Calculated properties

monoclinic H₇IrNa₂ (space group C2/c); r2SCAN+rVV10; electron effective mass parallel to the layers 0.73 m0; electron effective mass for density of states calculations 0.95 m0; N_c at room temperature 2.3e+19 cm⁻³; ΔE to next CB 0.78 eV; valence-band hole effective mass 1.9 m0; in-plane hole effective mass m*_h,∥ 1.7 m0
KCuTiSe3 (space group P21/m); r2SCAN meta-GGA; hole effective mass along the b axis 0.35 m0; hole effective mass along [101] 1.3 m0; hole mass 6° off [101̄] 49 m0
rutile hafnium dioxide; r2SCAN shifted to the HSE06 gap; static refractive index n(0) 2.02; electronic part of the relative permittivity (ε_el) 4.07; index of refraction n for 589 nm light 2.05; Δn (long-wavelength limit) 0.104; optical anisotropy Δn (589 nm) 0.109; Abbe number 44; vs measured: HfO2 (phase not stated): refractive index 1.95 (infrared), electronic permittivity 4 (from refractive index squared)
monoclinic HfSc₂Se₄ (space group C2/m); r2SCAN meta-GGA; D(E_F) 0.20 per eV per atom
orthorhombic CuRbTe₃Th (space group Cmcm); r2SCAN+rVV10 shifted to the HSE06 gap; index of refraction for a-polarized light (589 nm) 3.18; real part of the refractive index for E ∥ b at 589 nm 2.84; refractive index along the c axis at 589 nm 3.22
orthorhombic Ca₇N₂PbTl₂ (space group Cmmm); r2SCAN meta-GGA; unscreened plasma frequency 2.83 eV; RMS Fermi velocity 4.36 ×10⁵ m/s; figure of merit ρ_0λ 29.1 ×10⁻¹⁶ Ω m²; minimum plasma frequency 1.66 eV; maximum Drude plasma frequency 4.09 eV; electrical resistivity times electron mean free path (ρ·λ) for transport along the best axis 15.3 ×10⁻¹⁶ Ω m²
monoclinic Br₆Pb₄S (space group Cm); r2SCAN+rVV10; occupied Br 4p band centre relative to the VBM -2.02 eV
rhombohedral Sb₈Se₉ (space group R3̄m); r2SCAN+rVV10; second-order elastic constant C11 90.8 GPa; second-order elastic constant C12 26.2 GPa; second-order elastic constant C13 22.4 GPa; second-order elastic constant C33 33.2 GPa; second-order elastic constant C44 20.2 GPa; second-order elastic constant C14 -10.8 GPa
hexagonal B₂Ir₃Th (space group P6/mmm); r2SCAN meta-GGA; absorptive part of the interband relative permittivity at 0.5 eV 47; absorptive part of the interband relative permittivity at 0.75 eV 31; absorptive part of the interband relative permittivity at 1 eV 19; absorptive part of the interband relative permittivity at 1.25 eV 16; absorptive part of the interband relative permittivity at 1.5 eV 18; absorptive part of the interband relative permittivity at 2 eV 15
C16H23NO8 (space group P1); r2SCAN+rVV10; CBM effective mass 20.00 m0
orthorhombic AuY₂Zn₅ (space group Cmcm); r2SCAN meta-GGA; calculated VBM–CBM gap 0.00 eV
hexagonal AuScZn (space group P6̄2m); r2SCAN meta-GGA; ΔH_f -0.68 eV per atom
rhombohedral Au₃Cs₂RbSb₂ (space group R3̄m); r2SCAN+rVV10; calculated VBM–CBM gap 1.43 eV
tetragonal Ag₂Cu₂S₄Ti (space group I4̄2m); r2SCAN meta-GGA; m_h* (ab plane) 1.8 m0; hole effective mass along c 0.98 m0
orthorhombic Al₄AuY (space group Cmcm); r2SCAN meta-GGA; mean Y Bader volume 16.4 Å³; mean Au Bader volume 34.9 Å³; mean Al Bader volume 15.3 Å³
monoclinic Ga₃RhY₃ (space group C2/m); r2SCAN meta-GGA; L* (CIELAB colour) 75; a* 0.00; b* coordinate in CIELAB colour space 6; CIELAB chroma C* 6